Computed values

In2Al3P5 (C2), (100) slab, 17.8 Å thick film by TASK → electron affinity 3.1 eV
KZrF5 (Immm), (001) slab, 9.1 Å thick film by HSE06 → electron affinity 2.8 eV
InCrS3, neutral Cr-on-In antisite in a sheet, 20-atom cell by GGA-PBEsol (remark: doubtful) → electron affinity 5.5 eV
ZrTeS4, sheet by HSE12s → electron affinity 4.7 eV
AcZnAsO (P4/nmm), (100) slab, 4.1 Å thick film by mTASK → electron affinity 1.8 eV
PbGeTeO6 (P312), (11-20) slab, 5.1 Å thick film by r²SCAN → electron affinity 3.6 eV
BiSF (P3m1), two-dimensional crystal, 2 layers thick by LDA (remark: doubtful) → electron affinity 6.1 eV
Ca2AsI (R-3m), (11-20) slab, 8.7 Å thick film by GGA-PBEsol → electron affinity 2.5 eV
Fr3OI (P63/mmc), (10-10) surface, 21.1 Å film by TM → electron affinity 1.8 eV
K2CdSbH (P21/m), (010) slab, 9.6 Å thick film by BLYP+D3 → electron affinity 1.3 eV
ZnO2 (zinc dioxide) (Pa-3), (110) slab, 8.6 Å thick film by GGA-PBEsol → electron affinity 4.1 eV
RbAmO2F2 (R-3m), (11-20) slab, 6.3 Å thick film by LDA+U → electron affinity 4.0 eV
Pd3V2S8 (P-3m1), sheet, 2 layers by r²SCAN+D3(BJ)-ATM → electron affinity 5.4 eV
Y2AuP2O (C2/m), (110) surface, 7.7 Å film by SG4 → electron affinity 3.1 eV
Mg2GeO4 (magnesium orthogermanate) (Pbam), (010) slab, 4.5 Å thick film by r²SCAN → electron affinity 2.5 eV
TiSiO4 (titanium orthosilicate) (P-421m), (001) slab, 5.7 Å thick film by HSE06 → electron affinity 4.4 eV
BaCaCdAsBi (Cmc21), (100) slab, 4.6 Å thick film by HSE06 → electron affinity 1.9 eV
AgCuIn2Te4 (I-42m), (100) slab, 15.8 Å thick film by HSE06 → electron affinity 4.9 eV
PbFCl-type BaFI, (100) slab, 9.2 Å thick film by PBEsol+D3 → electron affinity 0.7 eV
MgAgInSe3 (Cm), (010) slab, 6.4 Å thick film by GGA-PBEsol → electron affinity 4.2 eV
Bi2SbGaTe6 (Pm), two-dimensional crystal, 1 ML by r²SCAN+rVV10+SOC (remark: doubtful) → electron affinity 4.9 eV
Hg3S2Se (P3m1), (11-20) slab, 6.3 Å thick film by r²SCAN+D4 → electron affinity 4.6 eV
Pb2SeTe (I41/amd), (101) slab, 11.2 Å thick film by TASK → electron affinity 2.8 eV
NbSe2IBr (P-1), two-dimensional crystal, 2 layers thick by HSE06+D3(BJ) → electron affinity 3.8 eV